## cubic MgO [Fm-3m], Cr(Mg) center, charge 0, spin 2, about D4h symmetry, nucleus: Mg with 6 O at 2.05 to 2.11 Å, 4.23 Å from the atom with the most spin, mean of 4 alike
HSE06 hybrid DFT results
²⁵Mg nuclear quadrupole coupling constant: -3.10 MHz
ηQ: 0.12
site spin magnetisation (Voronoi-cell integration): 0.003 electrons
s contribution to the site's PAW-sphere spin magnetisation: 0.001 electrons

## zinc-blende BN, Mg(B) center, charge +1, spin 1, about C3v symmetry, nucleus: Mg with 4 N at 1.82 to 1.85 Å, part of the defect, 1.85 Å from the atom with the most spin
PBEsol on HSE06 geometries results
remark: probably depends on the cell's size
²⁵Mg nuclear quadrupole coupling constant: -9.63 MHz
site spin magnetisation (Voronoi-cell integration): 0.036 electrons

## wurtzite GaN [P6_3mc], Ca(Ga)–Mg(Ga) complex, charge 0, spin 1, about C1 symmetry, nucleus: Mg with 4 N at 2.00 to 2.09 Å, part of the defect, 2.09 Å from the atom with the most spin
PBEsol on HSE06 geometries results
²⁵Mg nuclear quadrupole coupling constant: 8.84 MHz
site spin magnetisation (Voronoi-cell integration): 0.003 electrons

## ordered Hf0.5Zr0.5O2 [Pc], Mg(Hf)–V(O) complex, polar orthorhombic phase, Hf and Zr in alternate (001) planes, charge +1, spin 1/2, on the O site with 2 Hf and 1 Zr at a mean 2.11 Å, about C1 symmetry, nucleus: Mg with 6 O at 2.06 to 2.31 Å, part of the defect, 2.21 Å from the atom with the most spin
DD-PBE0 on HSE06 geometries results
remark: this charge is never the stable one
²⁵Mg nuclear quadrupole coupling constant: -9.32 MHz
site spin magnetisation (Voronoi-cell integration): -0.003 electrons